DFT results

Compound & Symmetry & System & Functional & Remark & Result \\
\hline
2H-AlN & - & $\mathrm{P_{Al}}$ defect, net spin 1 μB at charge +1 and 0 μB at charge 0, in a metastable form at charge +1 & hybrid DFT (HSE06) & one charge is never the lowest (negative U); such values missed their lab check & ΔE$_{rel}$ at q = +1, initial geometry q = 0 1.43 eV; Huang-Rhys parameter for charge state +1, from the relaxed geometry of charge state 0 32; effective vibrational energy ħΩ of the charge +1 state along the +1/0 configuration coordinate 41 meV; ΔE$_{rel}$ at q = 0, initial geometry q = +1 1.75 eV; Huang-Rhys parameter for charge state 0, from the relaxed geometry of charge state +1 28; effective vibrational energy ħΩ of the charge 0 state along the +1/0 configuration coordinate 58 meV \\
monoclinic HfO2 & P21/c & Ba on Hf's site next to Ta on Hf's site, net spin 1 μB at charge -2 and 2 μB at charge -3 & DFT (r2SCAN) & the spin is unsure; the pair isn't bound at some charges; one charge would lose its carrier to a band; from an extrapolated curve; such values missed their lab check & ΔE$_{rel}$ at q = -3, initial geometry q = -2 0.62 eV; Huang-Rhys parameter for charge state -3, from the relaxed geometry of charge state -2 14 \\
B4 ZnO & - & $\mathrm{Ag_{Zn}}$–$\mathrm{V_{O}}$ complex, net spin 1 μB at charge +2 and 0 μB at charge +1 & DFT (r2SCAN) & one charge would lose its carrier to a band; such values missed their lab check & ΔE$_{rel}$ at q = +1, initial geometry q = +2 0.79 eV \\
corundum (Al$_2$O$_3$) & - & $\mathrm{Zn_{Al}}$–$\mathrm{H_{i}}$ complex, net spin 1 μB at charge -1 and 0 μB at charge -2 & DFT (r2SCAN) & one charge is never the lowest (negative U); the pair isn't bound at some charges; such values missed their lab check & ΔE$_{rel}$ at q = -1, initial geometry q = -2 1.87 eV; Huang-Rhys parameter for charge state -1, from the relaxed geometry of charge state -2 37; effective vibrational energy ħΩ of the charge -1 state along the -1/-2 configuration coordinate 44 meV; ΔE$_{rel}$ at q = -2, initial geometry q = -1 2.01 eV; Huang-Rhys parameter for charge state -2, from the relaxed geometry of charge state -1 35; effective vibrational energy ħΩ of the charge -2 state along the -1/-2 configuration coordinate 51 meV \\